Zn2SnO4 (P4122) with Ge on 3.12% of the Zn sites (7.7×10²⁰ cm⁻³), periodic array of neutral dopants, site beside 6 O, at the undoped r2SCAN lattice, lowest competing form, moved to the site beside 4 O, site symmetry 2 | r²SCAN (remark: not checked against measurements) | energy relative to the preferred form with site symmetry 2 0.11 eV | mean Ge nearest-neighbour bond length 2.087 Å | shortest Ge nearest-neighbor distance 2.010 Å | longest first-neighbour distance around the germanium atom 2.165 Å | Ge off-center displacement 0.02 Å
clean wurtzite ZnO(10-10), surface Zn atom (bonded to 2 O, and to 2 F of the adsorbate; 0.2 Å above the adsorbate-free surface's top heavy atom) beside intact adsorbed MoF6, coverage = 0.75/nm2 | r2SCAN+rVV10 (remark: at best metastable, as a reacted form is lower; a bond of the surface opens) | d(Zn–O) 1.96 Å | Zn–F bond length to the adsorbate 2.09 Å
(100)-oriented LiF surface, ligand transfer F* + HBr → Br* + HF, which hands Br to a top Li atom (originally bonded to 5 F), A = 1.18 nm² per surface cell | HSE06-D3(BJ)//r2SCAN+rVV10 (remark: r2SCAN+rVV10 missed its lab check on barriers; a lower path may exist; the saddle may be that of another motion) | ΔE‡ relative to the adsorbed state 0.68 eV | ETS − E_separated reactants 0.29 eV | reverse activation barrier relative to the adsorbed products 0.60 eV
MoN (space group Pnma), Cl trapped at a vacancy of Mo, Cl next to 5 Mo and 6 N, host N displaced off the lattice sites | r²SCAN | lowest of the three local vibrational mode energies of Cl (host atoms fixed) 27 meV | energy quantum of the second-highest of the three localised chlorine vibrations with the host held fixed 46 meV | ħω_max of the three Cl modes (fixed host) 51 meV
the gas-phase ligand exchange Ru(acac)2(CO)2 + Al(CH3)3 → Ru(acac)(CH3)(CO)2 + Al(acac)(CH3)2, acac: acetylacetonate | PW6B95-D3(BJ)//ωB97X-D3(BJ) (remark: not checked against measurements) | molar reaction enthalpy ΔrH at T = 298 K -146.7 kJ/mol
amorphous InGaZnO4 cooled from the melt at 3 K/ps, O atom (bonded to 1 In, 1 Ga and 2 Zn; 2.91 Å from the defect) at an O vacancy (charge +2; the missing O was bonded to 2 In and 1 Ga; nearest metals Ga at 2.3 Å, In at 2.5 Å, Zn at 2.6 Å, In at 2.9 Å and Zn at 3.2 Å) | r²SCAN (remark: not checked against measurements; a learned potential made the glass; includes a lasting rearrangement of the glass; without the cell's charged background, about 0.2 eV higher per unit of positive charge; with the core hole its sign may differ) | O 1s XPS binding energy shift (initial-state approximation) referenced to the mean of all O sites in the defect-free film 0.17 eV | O 1s BE shift (initial state only, same atom, defective minus pristine) 0.28 eV
aqueous [TeOF3(OH)]²⁻, square pyramidal, singlet | B3LYP-D4/C-PCM with no outer waters | largest harmonic wavenumber 3750 cm^-1
the gas-phase ligand exchange RuCl4 + GeH4 → RuHCl3 + GeH3Cl | ωB97X-D3(BJ) | d(Ge–Cl) of the new bond in the second product 2.15 Å | Ge–Cl Mayer bond order in the second product (new bond) 1.01 | Hirshfeld atomic charge of Ge in the second reaction product 0.33 e